Compound; Symmetry; Theory; Elastic tensor component C44 [GPa]; ν_VRH; Speed of sound (longitudinal, polycrystalline) [km s⁻¹]; Transverse sound velocity v_t of the polycrystalline aggregate [km s⁻¹]; θ_D^el [K]
AuCrTe2; R-3m, rhombohedral; PET-OMat-S (machine-learned potential); 7.75; 0.350; 3.110; 1.495; 163.4
Ba2PdSe; R-3m, rhombohedral; SevenNet-l3i5 (machine-learned potential); 16.42; 0.278; 3.102; 1.719; 169.3
HfCu2Si2; I4/mmm, tetragonal; PET-MAD-S 1.6 (machine-learned potential); 55.98; 0.317; 5.252; 2.719; 375.9
Ba3SrNb2O9; P-3m1, trigonal; r2SCAN; 60.75; 0.261; 5.430; 3.090; 408.5